First-principles data

Within r2SCAN, an O atom (bonded to 1 In and 2 Ga; 1.71 Å from the defect) at interstitial H (charge +1; as a hydroxyl; nearest metals Zn at 2.4 Å, Zn at 2.4 Å, In at 2.5 Å, Ga at 2.6 Å and Ga at 2.9 Å) in a-InGaZnO4 (cooling rate 3 K/ps) (remark: such values missed their lab check; a learned potential made the glass; includes a lasting rearrangement of the glass) is found to have a quadrupole coupling C_Q of ¹⁷O of 4.21 MHz and a field-gradient asymmetry η of 0.88.